[LDA] Al2SeSCl2 (P-1): bulk modulus B = 21 GPa
[r²SCAN] In2GaAlP4 (P3m1), at 2 GPa: lowest zone-center optical phonon frequency (negative if imaginary) = 47.18 1/cm
[r²SCAN] monoclinic AuMnO₂ (C2/m), at the lattice parameters of AgMnO₂: ⟨dNN⟩ = 1.971 Å, mean distance d_avg of the 2 nearest atoms from the Au site = 2.078 Å
[r²SCAN] trigonal CsTiO₆Cl (P312): calculated electronic band gap = 1.71 eV